- amorphous InGaZnO4, O atom (bonded to 2 In and 2 Zn; 2.98 Å from the defect) at an O vacancy holding one H (charge -1; as H on metal; the missing O was bonded to 1 In, 1 Ga and 1 Zn; nearest metals In at 1.6 Å, Ga at 1.7 Å, Zn at 2.5 Å, Zn at 2.7 Å and Ga at 3.7 Å): r²SCAN (remark: not checked against measurements; a learned potential made the glass; metals trap two of the electrons, and in HSE06 such forms are almost never as stable as charge +1; without the cell's charged background, about 0.2 eV higher per unit of positive charge; with the core hole its sign may differ) initial-state ΔBE(O 1s) vs. the O mean in the defect-free film 0.43 eV, initial-state ΔBE(O 1s) vs. the same atom without the defect -0.01 eV